Calculated properties

Formula	Symmetry	Method	Result
HgAu₂SiTe₄	I4̄2m, No. 121	r2SCAN+rVV10	atomic volume 30.4 Å³ per atom
zinc orthogermanate	Pbam, No. 55	r2SCAN	m*_DOS,e 0.235 m_e; m*e along the lightest axis 0.238 m_e; m*e along the heaviest axis 0.245 m_e; splitting between the lowest and next conduction bands at the conduction band minimum 2.58 eV; hole DOS mass 4.736 m_e; smallest principal effective mass of holes 1.259 m_e
Cu₂SbSe₄	I4̄2m, No. 121	PBEsol	E_f -0.09 eV atom⁻¹
Tl₃BaInI₆	R3c, No. 161	r2SCAN+rVV10	theoretical Eg (direct) 2.67 eV